DFT results

GaAs, complex of a substitutional nitrogen impurity at the arsenic site and a gallium vacancy, charge -1, spin 1, about Cs symmetry, nucleus: As with 4 Ga at 2.45 to 2.48 Å, 4.08 Å from the atom with the most spin, mean of 2 alike by DD-PBE0 on HSE06 geometries => ⁷⁵As nuclear quadrupole coupling constant 12.2 MHz, spin density integrated over the atom's Voronoi cell 0.046 electrons
alpha-quartz SiO2 [P3221, no. 154], complex of a substitutional arsenic impurity at the silicon site and an interstitial hydrogen atom, charge -1, spin 1/2, about C1 symmetry, nucleus: As with 3 O at 1.87 to 1.98 Å, part of the defect and with the most spin by r2SCAN on HSE06 geometries (remark: this charge is never the stable one) => ⁷⁵As nuclear quadrupole coupling constant -270 MHz, spin density integrated over the atom's Voronoi cell 0.667 electrons